Task: estimate the MACE-MPA-0 (machine-learned potential) result for Al4P2BiSb [Pmm2] (remark: without LO-TO splitting).
Answer: maximum zone-center phonon frequency (no LO-TO splitting) 364 cm^-1

Task: estimate the PBE result for SnGeO₄ [Cmmm] (under uniaxial strain of -3% in the [001] direction) (remark: without LO-TO splitting).
Answer: maximum zone-center phonon frequency (no LO-TO splitting) 742 cm^-1

Q: What does MACE-MPA-0 (machine-learned potential) give for CsICl₂ [R3̄m] (+4.5% [0001]/[11̄00] shear strain) (remark: without LO-TO splitting)?
A: The maximum zone-center phonon frequency (no LO-TO splitting) is 258 cm^-1.

Q: What does EAM (force field) give for CoAgAl [P3m1] (remark: without LO-TO splitting)?
A: The maximum zone-center phonon frequency (no LO-TO splitting) is 277 cm^-1.